First-principles data

According to r2SCAN, IrMn7 (space group Fm-3m) (-0.5% uniaxial strain along [001]) has a near-Fermi-level density of states (DOS, window half-width ≈ 0.2 eV) of 0.728 states/eV per atom, a spin polarisation of the electronic states near the Fermi level of -44.03 % and a maximum site-projected spin moment of 3.801 μB.
At the r2SCAN+rVV10 level, VRh3 (space group Pm-3m) (-0.8% biaxial strain in the (001) plane) (remark: doubtful: the average over energy may be far from the value at the Fermi level itself, and can even change the other way) shows a near-Fermi-level density of states (DOS, window half-width ≈ 0.2 eV) of 0.544 states/eV per atom.